Computed values

Crystal  Space group  System  Method  Thermopower at 300 K for electron doping of 10²⁰ cm⁻³ within the constant scattering time approximation [uV/K]  S (p-type, 10²⁰ cm⁻³, 300 K, constant τ) [uV/K]
ordered K<sub>0.5</sub>Li<sub>0.5</sub>CdBi  P-3m1  temperature: 300, doping: 20  a constant relaxation time in r2SCAN with spin-orbit coupling  -39  143
rubidium actinium oxide RbAcO<sub>2</sub>  R-3m  temperature: 300, doping: 20  a constant relaxation time in r2SCAN with spin-orbit coupling  -64  245
lead tin iodide PbSnI<sub>4</sub>  P2<sub>1</sub>/m  temperature: 300, doping: 20  a constant relaxation time in r2SCAN  -198  162
lithium cerium silicide Li<sub>4</sub>CeSi<sub>2</sub>  R-3m  temperature: 300, doping: 20  a constant relaxation time in r2SCAN with spin-orbit coupling  -395  245
HoAlSiO  P4/nmm  temperature: 300, doping: 20  a constant relaxation time in PBEsol with spin-orbit coupling  -12  76
potassium rhodium indium hydride K<sub>2</sub>RhInH<sub>6</sub>  Fm-3m  temperature: 300, doping: 20  a constant relaxation time in r2SCAN with spin-orbit coupling  -240  48